Computed values

| Compound | Symmetry | Case | Method | Remark | E<sub>form</sub> [eV] |
|---|---|---|---|---|---|
| Cs<sub>2</sub>InCrBr<sub>6</sub> | Fm-3m | neutral V<sub>Br</sub>, vs. pure elements, 30 atoms/cell | DFT-HSE06 | not the ground state | 1.27 |
| TaNbW<sub>2</sub>C<sub>3</sub> | R3m | neutral V<sub>W</sub> (3-fold site), vs. pure elements, 28 atoms/cell | DFT-PBEsol | - | 2.42 |